First-principles data

PBEsol predicts that CdTe [F-43m] (under uniaxial strain perpendicular to (111), in-plane lattice parameters fixed) (remark: not checked against measurements) has a theoretical strength σ$_{th}$ without Poisson contraction (uniaxial strain, first Cauchy stress peak) of 6.43 GPa and an engineering strain corresponding to the ideal tensile strength of 14.2 %.